compound, space group, functional, theoretical bandgap [eV], expt.
bismuth mercury titanium oxide (Bi2HgTiO6), "R3, No. 146", hybrid DFT (HSE06), 3.41, -
BiBAsO3(BO3), "R3, No. 146", hybrid DFT (HSE06), 5.02, -
cubic perovskite cesium calcium chloride, "Pm-3m, No. 221", G0W0 with spin-orbit coupling, 8.51, -
Sr2SeI2, "P-3m1, No. 164", hybrid DFT (HSE06), 3.70, -
calcium palladium sulfide (CaPd3S4), "Pm-3n, No. 223", hybrid DFT (HSE06), 0.00, -
barium zirconium osmium oxide (Ba3Zr2Os2O12), "Pn-3m, No. 224", hybrid DFT (HSE06), 1.36, -
orthorhombic BaF2, Pnma, r²SCAN0, 10.34, "BaF2 (cubic fluorite, Fm-3m): band gap = 11.0 eV"
PbHSBr, "C2/m, No. 12", hybrid DFT (HSE06), 2.86, -
sodium palladium telluride (Na2PdTe), "P-3m1, No. 164", G0W0 with spin-orbit coupling, 0.81, -
Ba3Cd2O4Br2, "I4/mmm, No. 139", hybrid DFT (HSE06), 1.11, -
lithium zirconium tungsten oxide (Li6ZrWO8), "P2, No. 3", DFT (r2SCAN), 3.78, -
Gd2Ge2WSiO12, C2, r²SCAN+U, 3.27, -